Q: What does PET-OMAD-S (machine-learned potential) give for Al₆WTi in P4/mmm, #123 (-2.4% biaxial strain parallel to (001))?
A: The strain-induced change in total energy is 17.65 meV/atom and the mean in-plane normal stress in the tension-positive convention is -7.915 GPa.

Task: estimate the GGA-PBE result for LiZnNbO4 in P4122.
Answer: computed minimum vertical band gap 3.053 eV